Simulation summary

* interstitial Ni in Si-rich a-SiN:H (13 at.% H), charge +1, Fermi level at mid-gap, mean over cells' lowest sites: PBEsol on r2SCAN geometries (remark: not checked against measurements; the glass is a bond-switching model; the glass settled further in some cells) solution energy with respect to elemental bulk Ni 1.42 eV, solution energy relative to a free Ni atom -4.04 eV
* Re interstitial in a-W4N, relaxed from the largest voids, mean over sites: r²SCAN (remark: a learned potential made the glass) Bader charge of Re at the saddle point of the lowest-barrier hop -0.20 e, Bader atomic volume of Re at the saddle point of the lowest-barrier jump 16.9 Å3, atomic magnetic moment of Re at the saddle of the minimum-barrier hop 0 μB, closest-atom distance from Re at the transition state of the lowest-barrier diffusion hop 2.23 Å
* HfO2 (Pca21), Y on Hf's site next to a vacancy of O, charge +2, spin 1/2, on the O site with 3 Hf at a mean 2.10 Å, about C1 symmetry, nucleus: O with 3 Hf at 2.11 to 2.17 Å and 1 Y at 2.82 Å, 2.63 Å from the atom with the most spin: r2SCAN on HSE06 geometries (remark: the electron may be partly the host's own) oxygen-17 quadrupole coupling constant (QCC) -1.67 MHz, Voronoi atomic spin population ρ 0.040 electrons
* cubic Y2O3 (Ia-3), Al on Y's site next to Zr on Y's site, charge +1, on the Y site with 6 O at 2.28 Å and the Y site with 6 O at 2.25 to 2.33 Å, atom: O with 1 Zr at 2.05 Å and 2 Y at 2.22 to 2.26 Å, 2.1 Å from the defect: r²SCAN net Bader charge on O in the ground state -1.40 e, change in O Bader charge relative to the perfect crystal 0.07 e
* In-Ga-Zn oxide (amorphous, 4:1:1 metal atomic ratio), O atom (bonded to 4 In; 3.73 Å from the defect) at an O vacancy holding one H (charge +1; as H on metal; the missing O was bonded to 4 In; nearest metals In at 2.1 Å, In at 2.2 Å, In at 2.3 Å, In at 2.8 Å and In at 3.8 Å): r²SCAN (remark: such values missed their lab check; a learned potential made the glass) C_Q(¹⁷O) -1.35 MHz, quadrupolar asymmetry parameter η_Q 0.52
* amorphous Ga2O3, O atom (bonded to 4 Ga at 1.85 to 2.16 Å), defect-free, quenched sample 6: HSE06 on r2SCAN geometries (remark: such values missed their lab check; a learned potential made the glass) C_Q(¹⁷O) 2.11 MHz
* wurtzite GaN with 12.5% Be and 12.5% Sn on the cation sublattice, stress-free, one quasi-random Ga36Be6Sn6N48 cell, uniform polarization reversal through the layered hexagonal structure: LDA (remark: the same calculation in r2SCAN+rVV10 missed its lab check; real films switch at far lower fields) E_c (intrinsic, max. path slope, forward) 33.1 MV/cm, intrinsic coercive field for backward switching, from the steepest slope of the energy path 33.2 MV/cm
* otherwise clean (110)-oriented InAs surface, reaction H2(g) + CH3* → H* + CH4(g) (exchange with a surface group; the molecule's H atom bonds to the surface group's C atom, and the rest of the molecule stays on the surface) at a surface In atom, a neighbouring As bears H, 1.57 nm² cell: ωB97M-V//r2SCAN+rVV10 (remark: not checked against measurements) forward reaction barrier from the adsorbed state 1.61 eV, ΔE_TS with reactants at infinite separation as reference 1.48 eV, ΔE‡_rev (adsorbed products) 1.84 eV, maximum uphill energy along the full pathway through desorption, from any state to any later one 1.61 eV
* α-cristobalite SiO2(101) surface with 4.9 single silanol groups per nm², band of the C-C stretch of CH3 bonded to C (mixed with the rock of CH3 bonded to C; the higher in wavenumber of 2 such; one mode per cell) at the reacting site before the step O-Hf(NEtMe)(OH)2* + H2O → O-Hf(OH)3* + HNEtMe (earlier: Hf(NEtMe)4 binds at O-H and loses NEtMe as HNEtMe, then H2O replaces the grafted group's NEtMe with OH, releasing HNEtMe (twice)), 1.6 nm² cell: r2SCAN+rVV10 mean length of the bonds involved in the stretch 1.526 Å, Cartesian harmonic force constant k coupling the two atoms along their bond 17.5 eV/Å², weight of the assigned motion in the band 30 %
* monoclinic ZrO2 (P21/c), Mn_Zr, charge +2, spin 1/2, about C1 symmetry, nucleus: Zr with 7 O at 2.03 to 2.33 Å, 3.94 Å from the atom with the most spin: HSE06 (remark: the ground state is unsure; may be spin-contaminated) Voronoi atomic spin population ρ 0.022 electrons, local s-channel spin population (PAW-sphere projection) 0.004 electrons, integrated p spin density inside the atomic PAW sphere 0.001 electrons, atomic d spin population ρ_d (PAW sphere) 0.015 electrons
* a-In-Ga-O (cation ratio In:Ga = 3:1), O atom (bonded to 3 In; 2.44 Å from the defect) at an O vacancy holding two H (charge 0; as two H on metals; the missing O was bonded to 3 In and 1 Ga; nearest metals Ga at 2.1 Å, In at 2.2 Å, In at 2.2 Å, In at 2.3 Å and In at 3.6 Å): r²SCAN (remark: not checked against measurements; a learned potential made the glass; with the core hole its sign may differ) initial-state O 1s core-level binding energy shift relative to the O average in the defect-free film -0.35 eV, initial-state ΔBE(O 1s) vs. the same atom without the defect 0.04 eV
* fluorinated anatase-phase TiO2(001) with 4.7 nm⁻² of terminal F, after replacing 4.7 nm⁻² O by 2 F each, removal of one surface atom as TiF4(g), 1.28 nm² cell: r2SCAN+rVV10 (remark: not checked against measurements; a rebuilt layer, which a real surface needn't reach; an upper bound) removal energy at the easiest site found, with any ligands taken from the surface 3.97 eV
* AlEt3 adsorbed on θ-TaN(0001), with a full layer of NH in the places of the next N, coverage 1.12 per nm², intact: vdW-DF2 (remark: not checked against measurements; an idealized termination; counts from the monomer, though the vapour can be largely dimers) binding energy to the surface (negative if bound) -0.47 eV
* pristine Ir(111) slab, band of the antisymmetric C-H stretch of CH2 bonded to two C (2 modes per cell) at the reacting site after the step Ru(EtCp)2 → C14H17Ru* + H* (Ru(EtCp)2 dissociates at a C-H bond of an ethyl's CH3), 1.0 nm² cell: r2SCAN+rVV10 (remark: not checked against measurements; the product may have lower forms) IR band intensity per simulation cell (electric field along the surface normal) 3.4 km/mol
* aluminum nitride (AlN), H_i–Ca_Al, charge +1, spin 1/2, about C1 symmetry, nucleus: N with 3 Al at 1.90 to 1.94 Å and 1 Ca at 2.24 Å, with the most spin: HSE06 isotropic hyperfine parameter A_iso of ¹⁴N 22.8 MHz, ¹⁴N anisotropic hyperfine constant b (A∥ = a + 2b) 35.8 MHz, e²Qq/h (¹⁴N) 5.27 MHz, electric field gradient asymmetry parameter 0.02, Voronoi atomic spin population ρ 0.759 electrons, local s-channel spin population (PAW-sphere projection) 0.018 electrons
* bulk crystalline GaF3 (R-3c), etch reaction GaF3(s) + CH3SH(g) → GaF2(SCH3)(g) + HF(g): ωB97M-V//r2SCAN+rVV10 (remark: only r2SCAN+rVV10 has a lab check's verdict) net reaction energy per atom removed 2.47 eV